Computed values

Ge (germanium), interstitial Mn (Mnᵢ), at the measured lattice, charge +1, spin 2, about C3v symmetry, nucleus: Ge with 4 Ge at 2.45 Å, 4.91 Å from the atom with the most spin / HSE (remark: the isotropic part lacks core polarization) / ⁷³Ge hyperfine principal value A1 (ordered by increasing magnitude) 3.61 MHz / ⁷³Ge A-tensor principal component (second largest in magnitude) 3.94 MHz / largest-magnitude principal value of the ⁷³Ge hyperfine tensor 3.94 MHz